monoclinic C10H8Dy2N4O14S (C2/c), V_C defect, site 8f at 0.08 0.48 0.09 by HSE06 (remark: 4f levels left out) → (1+/0) CTL above the VBM 0.30 eV, (1+/0) CTL below the CBM 4.22 eV, (0/1−) CTL above the VBM 3.48 eV, (0/1−) CTL below the CBM 1.03 eV
K3(CO3)F (R-3c), interstitial H by DD-RSH-CAM → (1+/1−) CTL above the VBM 5.78 eV, (1+/1−) CTL below the CBM 3.46 eV
anti-ReO3 Cu3N, Li_i defect by HSE06 → (1+/0) CTL above the VBM 0.85 eV, (1+/0) CTL below the CBM 0.02 eV
BiSbTe3 (P2/m), interstitial Te by r²SCAN+rVV10 with HSE06 band edges → (4+/0) CTL above the VBM 0.09 eV, (4+/0) CTL below the CBM 0.55 eV
orthorhombic Si2ON2 (Cmc2_1), H_O defect by HSE06 (remark: further charges may be stable) → (1+/1−) CTL above the VBM 3.74 eV, (1+/1−) CTL below the CBM 2.85 eV
clinoenstatite (MgSiO3), Al_Si defect, site 4e at 0.05 0.16 0.82 by r²SCAN with HSE06 band edges → (0/1−) CTL above the VBM 1.51 eV, (0/1−) CTL below the CBM 5.22 eV
orthorhombic Tb2S3 (Pnma), S_i defect by DD-RSH-CAM (remark: 4f levels left out) → (2+/0) CTL above the VBM 0.90 eV, (2+/0) CTL below the CBM 0.59 eV
double perovskite Ba2MgWO6 (Fm-3m), Pr_Ba defect by HSE06 (remark: further charges may be stable; 4f levels left out) → (1+/0) CTL above the VBM 3.81 eV, (1+/0) CTL below the CBM 0.51 eV
brannerite-type CdV2O6 (C2/m), Ni_V defect by r²SCAN with HSE06 band edges → (2+/1+) CTL above the VBM 0.42 eV, (2+/1+) CTL below the CBM 3.27 eV, (1+/0) CTL above the VBM 1.52 eV, (1+/0) CTL below the CBM 2.17 eV, (0/1−) CTL above the VBM 1.84 eV, (0/1−) CTL below the CBM 1.85 eV
orthorhombic ZrO2 (Pca2_1), Pt_Zr defect by DD-RSH-CAM → (1−/2−) CTL above the VBM 3.47 eV, (1−/2−) CTL below the CBM 2.97 eV, (2−/4−) CTL above the VBM 4.61 eV, (2−/4−) CTL below the CBM 1.83 eV
tetragonal CdGeN2 (I-42d), Ge_Cd defect by r²SCAN with HSE06 band edges (remark: further charges may be stable) → (2+/1+) CTL above the VBM 1.96 eV, (2+/1+) CTL below the CBM 0.06 eV, (1+/0) CTL above the VBM 2.01 eV, (1+/0) CTL below the CBM 0.02 eV
HfO2 (Pca21), Si on Hf's site next to Si on Hf's site by PBE0 → (1+/0) CTL above the VBM 1.48 eV, (0/2−) CTL above the VBM 4.93 eV